Within r2SCAN+rVV10, glassy InTe (atomic ratio In:Te = 14:86) is found to have a formation energy of -0.039 eV/atom. glassy SbTeS (atomic ratio Sb:Te:S = 13:49:38) was studied in r2SCAN+rVV10, where its formation energy equals 0.027 eV/atom. Within r2SCAN+rVV10, amorphous Ge7Se73Te20 is found to have a formation energy of 0.022 eV/atom. Within r2SCAN+D3, glassy SbSeS (atomic ratio Sb:Se:S = 22:24.2:53.8) (remark: a learned potential made the glass; the network and its density may be an artifact of the potential) is found to have a formation energy of -0.054 eV/atom. glassy SbTeS (atomic ratio Sb:Te:S = 15:20.4:64.6) was studied in r2SCAN+D3 (remark: a learned potential made the glass; the network and its density may be an artifact of the potential), where its formation energy equals 0.004 eV/atom. Within r2SCAN+rVV10, amorphous In12Se88 is found to have a formation energy of -0.094 eV/atom. glassy AsTe (atomic ratio As:Te = 15:85) was studied in r2SCAN+rVV10, where its formation energy equals 0.115 eV/atom.